r2SCAN predicts that an O atom (bonded to 1 Ga and 2 Zn; 2.79 Å from the defect) at an O vacancy with two H 3.6 and 3.9 Å away (charge +2; as one H on metal and a hydroxyl; the missing O was bonded to 1 In and 3 Zn; the metals nearest to the vacant site are Zn at 1.7 Å, Zn at 2.2 Å, Zn at 2.2 Å, In at 2.5 Å and Zn at 3.0 Å) in a-In–Ga–Zn–O with cation ratio In:Ga:Zn = 2:1:3 (remark: not checked against measurements; a learned potential made the glass; without the cell's charged background, about 0.2 eV higher per unit of positive charge; with the core hole its sign may differ) has an initial-state O 1s core-level binding energy shift relative to the O average in the defect-free film of 0.22 eV and an O 1s binding energy shift in the initial-state approximation, relative to the same atom without the defect of -0.15 eV.
r2SCAN gives an O atom (bonded to 2 Ga and 1 Zn; 3.08 Å from the defect) at interstitial H (charge -1; as a hydroxyl; nearest metals Ga at 2.3 Å, Ga at 2.4 Å, Ga at 2.6 Å, Ga at 2.7 Å and Zn at 3.1 Å) in a-Ga-Zn-O (cation ratio Ga:Zn = 5:1) (remark: not checked against measurements; a learned potential made the glass; metals trap two of the electrons; without the cell's charged background, about 0.2 eV higher per unit of positive charge; with the core hole its sign may differ) an initial-state O 1s core-level binding energy shift relative to the O average in the defect-free film of -0.01 eV and an O 1s binding energy shift in the initial-state approximation, relative to the same atom without the defect of 0.01 eV.
r2SCAN predicts that an O atom (bonded to 2 Ga and 1 Zn; 3.32 Å from the defect) at an O vacancy (charge +2; the missing O was bonded to 3 Ga; nearest metals Ga at 2.5 Å, Ga at 3.3 Å, Zn at 3.3 Å, Zn at 3.4 Å and Ga at 3.5 Å) in a-Ga-Zn-O (cation ratio Ga:Zn = 2:1) (remark: not checked against measurements; a learned potential made the glass; includes a lasting rearrangement of the glass; without the cell's charged background, about 0.2 eV higher per unit of positive charge; with the core hole its sign may differ) has an initial-state O 1s core-level binding energy shift relative to the O average in the defect-free film of 0.25 eV and an O 1s binding energy shift in the initial-state approximation, relative to the same atom without the defect of 0.48 eV.
r2SCAN predicts that an O atom (bonded to 3 Ga; 3.57 Å from the defect) at an O vacancy (charge 0; the missing O was bonded to 1 In, 1 Ga and 2 Zn; nearest metals Zn at 1.6 Å, Zn at 1.7 Å, In at 2.2 Å, Ga at 2.4 Å and Zn at 2.8 Å) in a-In–Ga–Zn–O with cation ratio In:Ga:Zn = 1:3:6 (remark: not checked against measurements; a learned potential made the glass; with the core hole its sign may differ) has an initial-state O 1s core-level binding energy shift relative to the O average in the defect-free film of -0.01 eV and an O 1s binding energy shift in the initial-state approximation, relative to the same atom without the defect of -0.25 eV.
r2SCAN gives an O atom (bonded to 2 In and 2 Zn; to 2 In and 1 Zn without the defect; 2.73 Å from the defect) at an O vacancy with one H 3.0 Å away (charge -1; as H on metal; the missing O was bonded to 1 In, 1 Ga and 1 Zn; the metals nearest to the vacant site are Zn at 1.6 Å, In at 2.0 Å, Ga at 2.5 Å, Zn at 3.1 Å and Zn at 3.5 Å) in amorphous InGaZnO₄ cooled from the melt at 270 K/ps (remark: not checked against measurements; a learned potential made the glass; it may ionize in a larger cell; metals trap two of the electrons, and in HSE06 such forms are almost never as stable as charge +1; includes a lasting rearrangement of the glass; without the cell's charged background, about 0.2 eV higher per unit of positive charge; with the core hole its sign may differ) an initial-state O 1s core-level binding energy shift relative to the O average in the defect-free film of 0.11 eV and an O 1s binding energy shift in the initial-state approximation, relative to the same atom without the defect of 0.31 eV.
r2SCAN predicts that an O atom (bonded to 2 Ga and 2 Zn; 3.76 Å from the defect) at interstitial H (charge +1; as a hydroxyl; nearest metals Zn at 2.5 Å, Ga at 2.5 Å, Ga at 2.6 Å, Zn at 2.6 Å and Ga at 2.7 Å) in amorphous In-Ga-Zn oxide (In:Ga:Zn = 1:4:1) (remark: not checked against measurements; a learned potential made the glass; without the cell's charged background, about 0.2 eV higher per unit of positive charge; with the core hole its sign may differ) has an initial-state O 1s core-level binding energy shift relative to the O average in the defect-free film of 0.59 eV and an O 1s binding energy shift in the initial-state approximation, relative to the same atom without the defect of 0.06 eV.
r2SCAN gives an O atom (bonded to 3 In and 1 Zn; 2.71 Å from the defect) at interstitial H (charge +1; as a hydroxyl; nearest metals Zn at 2.4 Å, Zn at 2.5 Å, Zn at 2.5 Å, In at 2.8 Å and Zn at 2.9 Å) in a-In-Zn-O (cation ratio In:Zn = 2:1) (remark: not checked against measurements; a learned potential made the glass; without the cell's charged background, about 0.2 eV higher per unit of positive charge; with the core hole its sign may differ) an initial-state O 1s core-level binding energy shift relative to the O average in the defect-free film of 0.29 eV and an O 1s binding energy shift in the initial-state approximation, relative to the same atom without the defect of 0.07 eV.
r2SCAN gives an O atom (bonded to 4 Zn; 3.80 Å from the defect) at interstitial H (charge +1; as a hydroxyl; nearest metals Zn at 2.4 Å, Zn at 2.4 Å, Zn at 2.5 Å, In at 2.7 Å and Zn at 2.7 Å) in a-In-Zn-O (cation ratio In:Zn = 1:5) (remark: not checked against measurements; a learned potential made the glass; without the cell's charged background, about 0.2 eV higher per unit of positive charge; with the core hole its sign may differ) an initial-state O 1s core-level binding energy shift relative to the O average in the defect-free film of 0.50 eV and an O 1s binding energy shift in the initial-state approximation, relative to the same atom without the defect of 0.05 eV.
r2SCAN gives an O atom (bonded to 3 In and 1 Ga; 2.34 Å from the defect) at an O vacancy (charge 0; the missing O was bonded to 2 In and 1 Ga; nearest metals Ga at 1.5 Å, In at 2.4 Å, In at 2.5 Å, Zn at 2.9 Å and Ga at 2.9 Å) in a-In–Ga–Zn–O with cation ratio In:Ga:Zn = 2:3:1 (remark: not checked against measurements; a learned potential made the glass; with the core hole its sign may differ) an initial-state O 1s core-level binding energy shift relative to the O average in the defect-free film of -0.11 eV and an O 1s binding energy shift in the initial-state approximation, relative to the same atom without the defect of 0.14 eV.
r2SCAN predicts that an O atom (bonded to 1 Ga and 3 Zn; 3.07 Å from the defect) at an O vacancy (charge +2; the missing O was bonded to 1 In and 3 Zn; nearest metals Zn at 1.9 Å, Zn at 2.4 Å, Zn at 2.4 Å, In at 2.6 Å and Zn at 3.1 Å) in a-In–Ga–Zn–O with cation ratio In:Ga:Zn = 2:1:2 (remark: not checked against measurements; a learned potential made the glass; without the cell's charged background, about 0.2 eV higher per unit of positive charge; with the core hole its sign may differ) has an initial-state O 1s core-level binding energy shift relative to the O average in the defect-free film of -0.52 eV and an O 1s binding energy shift in the initial-state approximation, relative to the same atom without the defect of -0.17 eV.
r2SCAN gives an O atom (neighbours Ga at 1.91 Å (which has 4 O), Ga at 1.98 Å (5 O), In at 2.28 Å (6 O), In at 2.32 Å (6 O)) in amorphous In-Ga oxide (In:Ga = 2:1) (defect-free, quenched sample 7) (remark: not checked against measurements; a learned potential made the glass) an initial-state O 1s core-level binding energy shift relative to the O average in the defect-free film of 0.69 eV.
r2SCAN predicts that an O atom (bonded to 2 In and 1 Ga; 3.28 Å from the defect) at an O vacancy with one H 2.4 Å away (charge -1; as H on metal; the missing O was bonded to 1 In and 2 Ga; the metals nearest to the vacant site are Ga at 1.3 Å, In at 1.9 Å, Ga at 2.2 Å, Ga at 3.6 Å and In at 3.6 Å) in a-In-Ga-O (cation ratio In:Ga = 1:1) (remark: not checked against measurements; a learned potential made the glass; metals trap two of the electrons, and in HSE06 such forms are almost never as stable as charge +1; without the cell's charged background, about 0.2 eV higher per unit of positive charge; with the core hole its sign may differ) has an initial-state O 1s core-level binding energy shift relative to the O average in the defect-free film of -0.18 eV and an O 1s binding energy shift in the initial-state approximation, relative to the same atom without the defect of -0.17 eV.
r2SCAN predicts that an O atom (bonded to 3 In; 2.98 Å from the defect) at an O vacancy (charge +2; the missing O was bonded to 3 In and 1 Zn; nearest metals Zn at 2.1 Å, In at 2.4 Å, In at 2.5 Å, In at 2.6 Å and In at 3.1 Å) in amorphous In-Zn oxide (In:Zn = 5:1) (remark: not checked against measurements; a learned potential made the glass; without the cell's charged background, about 0.2 eV higher per unit of positive charge; with the core hole its sign may differ) has an initial-state O 1s core-level binding energy shift relative to the O average in the defect-free film of -0.21 eV and an O 1s binding energy shift in the initial-state approximation, relative to the same atom without the defect of 0.32 eV.
r2SCAN gives an O atom (bonded to 1 In and 2 Ga; 3.68 Å from the defect) at an O vacancy holding two H (charge +2; as one H on metal and a hydroxyl; the missing O was bonded to 3 Ga; nearest metals Ga at 1.8 Å, Ga at 2.1 Å, Ga at 2.1 Å, Ga at 3.1 Å and Ga at 3.6 Å) in a-In-Ga-O (cation ratio In:Ga = 1:5) (remark: not checked against measurements; a learned potential made the glass; without the cell's charged background, about 0.2 eV higher per unit of positive charge; with the core hole its sign may differ) an initial-state O 1s core-level binding energy shift relative to the O average in the defect-free film of -0.25 eV and an O 1s binding energy shift in the initial-state approximation, relative to the same atom without the defect of 0.10 eV.
r2SCAN gives an O atom (bonded to 4 Zn; 3.70 Å from the defect) at interstitial H (charge +1; as a hydroxyl; nearest metals Zn at 2.3 Å, Zn at 2.4 Å, Zn at 2.4 Å, Ga at 2.6 Å and Zn at 3.1 Å) in amorphous Ga-Zn oxide (Ga:Zn = 1:5) (remark: not checked against measurements; a learned potential made the glass; includes a lasting rearrangement of the glass; without the cell's charged background, about 0.2 eV higher per unit of positive charge; with the core hole its sign may differ) an initial-state O 1s core-level binding energy shift relative to the O average in the defect-free film of -0.20 eV and an O 1s binding energy shift in the initial-state approximation, relative to the same atom without the defect of 0.15 eV.
r2SCAN predicts that an O atom (bonded to 3 Ga; 3.19 Å from the defect) at interstitial H (charge +1; as a hydroxyl; nearest metals Ga at 2.2 Å, Ga at 2.4 Å, Ga at 2.5 Å, In at 2.9 Å and Ga at 3.3 Å) in a-In-Ga-O (cation ratio In:Ga = 1:2) (remark: not checked against measurements; a learned potential made the glass; without the cell's charged background, about 0.2 eV higher per unit of positive charge; with the core hole its sign may differ) has an initial-state O 1s core-level binding energy shift relative to the O average in the defect-free film of 0.08 eV and an O 1s binding energy shift in the initial-state approximation, relative to the same atom without the defect of -0.14 eV.